Computed values

Task: estimate the RPBE//r²SCAN+rVV10 result for the etch step (*O)SiF3 + H2O(g) → *OH + SiF3(OH)(g) (H2O breaking the last Si-O back bond; once the site has reacted with 2 HF) on NH₂-terminated α-cristobalite SiO₂(101) at 4.9 NH₂ nm⁻² (in-plane cell area of 1.63 nm²) (remark: not checked against measurements; the surface is metastable, as it has a lower form).
Answer: pre-reaction adsorption energy (negative = favorable) 0.07 eV, energy of the separated products relative to the separated reactants 0.10 eV, reaction energy from separated reactants to separated products at the most favorable site found -0.09 eV and reaction energy before product desorption (relative to isolated reactants) -0.19 eV